First-principles data

With TASK on r²SCAN geometries, we obtain for V-doped Ge (Fd-3m, 6.8×10²⁰ cm⁻³, 1.56 at.% substitutional V) (periodic neutral impurities, r2SCAN lattice of the undoped host, spin-orbit coupling neglected, conduction band minimum taken at the L point) (remark: not checked against measurements) a magnetic moment per dopant of 2.55 μB, a magnetic moment on V of 2.40 μB and a magnetic moment on V's neighbors of -0.24 μB.

Calculations on SiGe (space group F-43m) doped with V to 1.5×10²¹ cm⁻³ (6.25% substitution of Si) (long-range-ordered alloy, regularly spaced neutral dopants, constrained to the pristine r2SCAN cell, no SO coupling) with LAK on r²SCAN geometries (remark: not checked against measurements) yield a magnetic moment per dopant of 2.8 μB, a magnetic moment on V of 2.29 μB and a magnetic moment on V's neighbors of -0.08 μB.

Calculations on β-phase Ga2O3 (C2/m) at a doping level of 1.6×10²¹ cm⁻³ (V substituting for 4.17% of the Ga atoms) (ordered neutral dopants, site CN = 6 (O neighbors), undoped-host lattice (r2SCAN), site sym. m, w/o SOC) with LAK on r²SCAN geometries (remark: not checked against measurements) yield a magnetic moment per dopant of 2 μB, a magnetic moment on V of 1.85 μB and a magnetic moment on V's neighbors of -0.02 μB.

Calculations on 2H-stacked MoTe2 (P63/mmc) in which bromine substitutes for 2.08% of the tellurium atoms (impurity density 5.4×10²⁰ cm⁻³) (bulk van der Waals crystal, ordered neutral dopants, lattice fixed at undoped-host r2SCAN+rVV10 values, m (Cs) site, without spin-orbit coupling) with LAK on r²SCAN+rVV10 geometries (remark: not checked against measurements; another form is close in energy, and other methods may prefer it) yield a magnetic moment per dopant of 1 μB, a magnetic moment on Br of 0.02 μB and a magnetic moment on Br's neighbors of 1.41 μB.

Calculations on HfS2 (P-3m1) with P on 5.56% of the S sites (1.7×10²¹ cm⁻³) (neutral dopants periodically arranged in the layered bulk, cell fixed to the undoped r2SCAN+rVV10 one, spin-orbit interaction omitted) with LAK on r²SCAN+rVV10 geometries (remark: not checked against measurements) yield a magnetic moment per dopant of 0.70 μB, a magnetic moment on P of 0.22 μB and a magnetic moment on P's neighbors of 0.02 μB.

Calculations on MgZnO2 (Pmc21) with Mo replacing 6.25% of the Mg atoms, i.e. 1.3×10²¹ Mo atoms per cm³ (ordered alloy, periodic array of neutral dopants, at the undoped r2SCAN lattice, site symmetry 1, no spin-orbit coupling) with HSE06 on r²SCAN geometries (remark: not checked against measurements; another form is close in energy, and other methods may prefer it; unreliable, as the coarse k-mesh may polarize the carriers falsely) yield a magnetic moment per dopant of 3.02 μB, a magnetic moment on Mo of 2.41 μB and a magnetic moment on Mo's neighbors of 0.19 μB.

With TASK on r²SCAN geometries, we obtain for Be-substituted 3C-SiC (F-43m, 1.56% of the Si sublattice, dopant concentration 7.6×10²⁰ cm⁻³) (without spin-orbit coupling, r2SCAN cell size and shape kept as before doping, periodically spaced neutral dopants, local point group 3m) (remark: not checked against measurements; another form is close in energy, and other methods may prefer it; its carriers are neither clearly free nor bound) a magnetic moment per dopant of 1.21 μB, a magnetic moment on Be of 0.04 μB and a magnetic moment on Be's neighbors of 0.46 μB.

With HSE06 on r²SCAN geometries, we obtain for MgZnO2 (Pmc21) with Mo replacing 6.25% of the Zn atoms, i.e. 1.3×10²¹ Mo atoms per cm³ (ordered alloy, periodic array of neutral dopants, at the undoped r2SCAN lattice, site symmetry 1, no spin-orbit coupling) (remark: not checked against measurements; another form is close in energy, and other methods may prefer it) a magnetic moment per dopant of 4 μB, a magnetic moment on Mo of 2.84 μB and a magnetic moment on Mo's neighbors of 0.26 μB.